According to r2SCAN+rVV10, the ligand transfer Cl* + Ga(CH3)3 → CH3* + GaCl(CH3)2, which hands CH3 to a top Cu atom (originally bonded to 3 Cl) on CuCl(110) (1.60 nm² cell) (remark: other bonds change too; the whole slab distorted, so it may not be the real surface) has a C-Cu separation at the saddle point (bond formed in the reaction) of 1.91 Å, a Ga-Cl separation at the saddle point (bond formed in the reaction) of 2.33 Å, a Ga-C separation at the saddle point (bond broken in the reaction) of 3.03 Å and a lower bound on the imaginary frequency of the transition state of 36 1/cm.